| compound | case | method | remark | result |
|---|---|---|---|---|
| silicon dangling bond with one germanium and two silicon neighbors close to the interface of nitrided SiO₂ on Si₀.₇₅Ge₀.₂₅(110) coherently strained to silicon | depth in Si₀.₇₅Ge₀.₂₅ = 0.7 Å, relative to interface 1 | TASK | one site in one model; one charge is only metastable; the same calculation in HSE06 failed its lab check on Si and SiC | +1/0 CTL relative to the Si₀.₇₅Ge₀.₂₅ VBM -0.39 eV |
| near-interface Si vacancy in a pseudomorphic Si₀.₇₅Ge₀.₂₅/Si(001) heterostructure | depth 4.8 Å in Si (interface 1), site coordinated by 4 Si | TASK | one site in one model; the same calculation in HSE06 missed its lab check | 0/-1 CTL relative to the Si₀.₇₅Ge₀.₂₅ VBM 0.37 eV; -1/-2 CTL relative to the Si₀.₇₅Ge₀.₂₅ VBM 0.43 eV |